According to PET-OMAD-S (machine-learned potential), Sn7Sb (I-42m) has a formation energy of -0.02 eV per atom.
According to rVV10, Bi2STeF2 (P3m1) has a formation energy of -1.27 eV per atom.
At the DFT (r2SCAN) level, BeCu2SnSe3S (P1) shows a formation energy of -0.52 eV per atom.
At the PET-OMAD-S (machine-learned potential) level, PbCd2Se3 (P3m1) shows a formation energy of -0.46 eV per atom.
According to DFT (PBEsol), Au2Si (Cmc2_1) has a formation energy of -0.01 eV per atom.
At the vdW-DF3-opt2 level, TiTe2Se (P2_1/m) (remark: doubtful: it includes the strain energy of another functional's geometry) shows a formation energy of -0.64 eV per atom.
According to DFT (r2SCAN), B5P4Sb (Imm2) has a formation energy of -0.25 eV per atom.
According to DFT (r2SCAN), PdCu5 (P-62m) has a formation energy of -0.04 eV per atom.
According to DFT (r2SCAN), SnPbTe2 (R-3m) has a formation energy of -0.38 eV per atom.
According to r²SCAN+SOC, Sc3Ir3Rh3Al2Ga (Imm2) has a formation energy of -1.07 eV per atom.
At the DFT-LDA level, Ti4Ga3 (P6/mmm) shows a formation energy of -0.51 eV per atom.
At the DFT (r2SCAN) level, ScHfMo4 (F-43m) shows a formation energy of -0.08 eV per atom.
According to vdW-DF-cx, KCdF2Br (P4/mmm) has a formation energy of -2.05 eV per atom.
At the DFT (r2SCAN) level, Lu6TeO12 (R-3) shows a formation energy of -3.38 eV per atom.
At the hybrid DFT (HSE06) level, HfZr3Sn2N2 (P3m1) (remark: doubtful: it includes the strain energy of another functional's geometry) shows a formation energy of -1.16 eV per atom.
At the DFT-LDA level, ordered CdS0.25Te0.75 (Pmn2_1) (remark: doubtful: it includes the strain energy of another functional's geometry) shows a formation energy of -0.40 eV per atom.
According to SCAN+rVV10, NbVAu8 (Cmmm) has a formation energy of -0.16 eV per atom.
According to PET-OMat-S (machine-learned potential), Sc3Cu2Zn (P4/mmm) has a formation energy of -0.31 eV per atom.
At the DFT (r2SCAN) level, Ba2SrIn2AsP3 (Cm) shows a formation energy of -1.01 eV per atom.
According to SevenNet-0 (machine-learned potential), Ca2HgO3 (R-3m) has a formation energy of -2.16 eV per atom.
According to SCAN+rVV10, Mg2Zn4Se4STe (P1) (remark: doubtful: it includes the strain energy of another functional's geometry) has a formation energy of -0.95 eV per atom.
At the r²SCAN+SOC level, HfZr5C3N3 (P3m1) shows a formation energy of -1.38 eV per atom.
At the PET-MAD-S 1.6 (machine-learned potential) level, SrGaAlTe2S2 (Pnc2) shows a formation energy of -1.21 eV per atom.
According to DFT (PBEsol), W3Mo6Mn2Cr (Imm2) has a formation energy of 0.08 eV per atom.
According to hybrid DFT (HSE06), Zr4PtAg (P4/mmm) has a formation energy of -0.46 eV per atom.
At the DFT (r2SCAN) level, Lu2Si2O7 (Fd-3m) shows a formation energy of -3.37 eV per atom.
At the DFT (PBEsol) level, BeZn3Se3Te (R3m) shows a formation energy of -0.56 eV per atom.
According to RPA@r²SCAN, ZrAgZn (P-6m2) has a formation energy of -0.16 eV per atom.
According to r²SCAN+rVV10, MgGa2 (R32) (remark: doubtful: it includes the strain energy of another functional's geometry) has a formation energy of -0.02 eV per atom. In the lab, MgGa2 (phase not stated) shows a formation enthalpy of -34.2 kJ/mol (referred to solid Mg and solid Ga).
According to BEEF-vdW, Zn2OS (I-42d) has a formation energy of -1.13 eV per atom.
According to AM05, ScPt2Cd (I-4m2) has a formation energy of -0.79 eV per atom.
According to r²SCAN+SOC, Cd3Sn2Te5 (C2/m) (remark: doubtful: it includes the strain energy of another functional's geometry) has a formation energy of -0.34 eV per atom.